First-principles data

We ran HSE06 hybrid DFT on Mg1 P2 Sb2 Si2 Zn1 [C2, #5] and found that its formation energy referenced to the I-4 phases of MgZnSi2P4 and MgZnSi2Sb4 is 60.86 meV/atom and its harmonic mean of the directional hole effective masses is 0.241 mₑ.